Within transition-state theory on optB88-vdW//r2SCAN+rVV10, the reaction WF6 → WF5* + F* at a full inhibitor layer of (dimethylamino)trimethylsilane (bound by SiMe3(NMe2) + H* → SiC3H9* + C2H7N; 2.8 per nm²), less one molecule per cell, on amorphous SiO2 with 4.1 OH per nm² (1.45 nm² cell, gas at 10 Pa) (remark: not checked against measurements; an unconfirmed saddle; one patch of a glass that a learned potential made; the slab has a lower form; with estimated vibrations) is found to have a log10 of the rate constant of the reaction from the adsorbed state in s⁻¹ (400 °C) of 5.7.
The reaction O-H* + SiMe2(NMe2)2 → O-SiMe2(NMe2)* + HNMe2 (SiMe2(NMe2)2 = bis(dimethylamino)dimethylsilane) on native copper oxide modeled as Cu$_2$O(100) with 5.6 bridging OH nm⁻² (A = 1.43 nm² per cell) was studied in HSE06-D3(BJ)//r2SCAN+rVV10 (remark: r2SCAN+rVV10 missed its lab check on barriers), where its activation barrier (from the adsorbed state) equals 0.99 eV and its transition-state energy (relative to the separated reactants) equals -0.11 eV.
Within transition-state theory on r2SCAN+rVV10, MoOF4 adsorbed on a full inhibitor layer of acetylacetone (enol) (bound by Hacac → C5H7O2* + ½ H2; 3.3 per nm²) on bare (110) face of molybdenum (A = 1.54 nm² per cell) (remark: not checked against measurements; each molecule is taken to wait as the bound ion; the adsorbed precursor is ionized, so this holds only at about one per cell; with estimated vibrations) is found to have a Arrhenius activation energy of molecular desorption (400 °C) of 1.22 eV, a log10 of the prefactor of molecular desorption in s⁻¹ (400 °C) of 15.9, a log10 of the rate constant of molecular desorption in s⁻¹ (250 °C) of 4.2, a log10 of the rate constant of molecular desorption in s⁻¹ (400 °C) of 6.8 and a log10 of the rate constant of molecular desorption in s⁻¹ (550 °C) of 8.4.
Within optB88-vdW//r2SCAN+rVV10, the reaction N-H* + Ru(EtCp)(NC4H4) → N-Ru(NC4H4)* + EtCpH (Ru(EtCp)(NC4H4) = (ethylcyclopentadienyl)(pyrrolyl)ruthenium) on non-crystalline Si$_3$N$_4$ with 4.3 surface NH$_2$ and 4.3 surface NH per square nanometer (A = 1.16 nm² per cell) (remark: r2SCAN+rVV10 missed its lab check on barriers; its edge-sharing tetrahedra may be unusually reactive; one patch of a glass that a learned potential made; the slab has a lower form) is found to have an activation barrier (from the adsorbed state) of 1.87 eV and a transition-state energy (relative to the separated reactants) of 0.74 eV.
Br atom transfer from adsorbed AlBr$_3$ to the Al-terminated Al$_3$Ti(110) surface, leaving AlBr$_2$* was studied in harmonic transition-state theory on rev-vdW-DF2 (remark: this method missed its lab check on barriers), where its log10 of the forward rate constant in s⁻¹ (200 °C) equals 11.6, its log10 of the forward rate constant in s⁻¹ (300 °C) equals 11.7, its log10 of the forward rate constant in s⁻¹ (400 °C) equals 11.9, its log10 of the backward rate constant in s⁻¹ (300 °C, per site at unit coverages) equals 11.9 and its log10 of the reaction probability per collision from the gas (300 °C) equals 0.0.
W(CO)$_6$ adsorbate on a hydroxylated TiO$_2$(001) anatase surface with a terminal OH coverage of 4.7 per nm² (not dissociated, surface concentration 0.78E14 cm-2) was studied in r2SCAN+rVV10 (remark: the real surface's reconstruction is left out), where its net Bader charge on the adsorbate equals -0.01 e and its vacuum level shift on adsorption equals -0.08 eV.
An O atom (bonded to 3 In and 1 Zn; 3.31 Å from the defect) at interstitial H (charge +1; as a hydroxyl; nearest metals Zn at 2.3 Å, In at 2.4 Å, In at 2.5 Å, Zn at 2.6 Å and In at 3.0 Å) in amorphous indium gallium zinc oxide with an atomic ratio of In:Ga:Zn = 5:1:6 was studied in HSE06 on r2SCAN geometries (remark: such values missed their lab check; a learned potential made the glass), where its quadrupole coupling C_Q of ¹⁷O equals -3.77 MHz.
Within ωB97M-V/SMD//B3LYP-D4 with no outer waters, the aqueous conversion of [Hf(HO2)(O2)(OH)3(H2O)]²⁻ (distorted pentagonal bipyramidal, singlet, ligand bound by 3 O, protonated at O) to [Hf(HO2)(O2)(OH)3]²⁻ (trigonal prismatic, singlet, ligand bound by 3 O, protonated at O) (balanced by liquid water; ligand, in any protonation state: peroxide) (remark: not checked against measurements) is found to have a standard Gibbs energy change at 25 °C of -3.5 kJ/mol.
Within r2SCAN, Te on O's site in monoclinic HfO2 in P21/c (on the O site with 4 Hf neighbours at a mean 2.20 Å, net spin 1 μB at charge +3 and 0 μB at charge +2, in a metastable form at charge +2) (remark: it has rearranged away from the named sites; one charge is never the lowest (negative U); the host also self-traps holes; such barriers missed their lab check, and real ones can be far lower) is found to have a classical capture barrier from the configuration-coordinate curves (hole capture at charge +2) of 0.10 eV and a Marcus capture barrier (hole capture at charge +2) of 0.05 eV.
The removal of one surface atom as MgF2(g) on previously adsorbate-free (100) face of MgO loaded with 11.4 HF per square nanometer (surface area of 1.41 nm² per cell) was studied in HSE06//r2SCAN+rVV10 (remark: not checked against measurements; a rebuilt layer, which a real surface needn't reach; an upper bound), where its removal energy (at the easiest site found, with any ligands taken from the surface) equals 5.02 eV.
the ionization equilibrium [Ba(OH)(H$_2$O)$_7$]⁺ ⇌ H⁺ + [Ba(OH)$_2$(H$_2$O)$_5$] + H$_2$O in aqueous media was studied in PBE0-D3(BJ)/SMD//B3LYP-D4 with no outer waters and a literature proton hydration energy (remark: the same calculation in ωB97M-V/SMD missed its lab check; the method's mean absolute error on like measurements is 4.1 log units), where its pKa at 25 °C equals 17.3.
Within r2SCAN, an O atom (bonded to 2 Ga and 2 Zn; to 2 Ga and 1 Zn without the defect; 3.68 Å from the defect) at interstitial H (charge -1; as a hydroxyl; nearest metals Ga at 2.4 Å, Zn at 2.5 Å, Zn at 2.6 Å, In at 2.7 Å and In at 2.8 Å) in amorphous InGaZnO4 (cooled at 3 K/ps) (remark: not checked against measurements; a learned potential made the glass; metals trap two of the electrons, and in HSE06 such forms are almost never as stable as charge +1; includes a lasting rearrangement of the glass; without the cell's charged background, about 0.2 eV higher per unit of positive charge; with the core hole its sign may differ) is found to have an initial-state O 1s binding-energy shift (relative to its element's mean in the defect-free film) of 0.44 eV and an initial-state O 1s binding-energy shift (relative to the same atom without the defect) of 0.42 eV.
the gas-phase dissociative ionization e⁻ + Li(dmae) → Li⁺ + dmae + 2 e⁻ (dmae: 2-dimethylaminoethoxo) was studied in ωB97M-V//ωB97X-D3(BJ) (remark: not checked against measurements), where its thermochemical threshold energy at 0 K equals 9.61 eV.
Within ωB97X-D3(BJ), gaseous Mn(NH2NH)Cp is found to have a dipole moment of 1.84 D.
Within ωB97M-V/SMD//B3LYP-D4, the second transition state in the aqueous cleavage of the Si-N bond of Si(NH2)2F-NHSiH3 (a cluster model of silicon nitride) by F⁻ with NH4⁺ (3 further explicit waters, etchant at 1 mol/L, its parts already together, associative path; at this point: H transfer) is found to have a Si-N Wiberg bond order (bond to the leaving group) of 0.57, an intrinsic atomic orbital charge on the central Si of 1.83 e and an intrinsic atomic orbital charge on the leaving N of -1.05 e.
the gas-phase reaction AlCl2(hfac) → AlCl2 + hfac (hfac: hexafluoroacetylacetonato) was studied in CCSD(T)//PBE0-D3(BJ) (remark: not checked against measurements), where its bond dissociation enthalpy at 298 K equals 574.2 kJ/mol.